First-principles data

Q: What does PBEsol give for Sr$_{2}$CdSb$_{2}$ (#36) (+1% uniaxial strain along [001]) (remark: without LO-TO splitting)?
A: The highest optical phonon frequency at Γ is 152 cm-1.

Task: estimate the r²SCAN result for TaMo$_{5}$ (#10) (+2% uniaxial strain along [100]) (remark: without LO-TO splitting).
Answer: highest optical phonon frequency at Γ 274 cm-1

Q: What does r²SCAN give for CaGe (Cmcm) (+1.5% biaxial strain in the (001) plane) (remark: without LO-TO splitting)?
A: The highest optical phonon frequency at Γ is 218 cm-1.

Task: estimate the LDA result for MgZrIrAl (#216) (remark: without LO-TO splitting).
Answer: highest optical phonon frequency at Γ 339 cm-1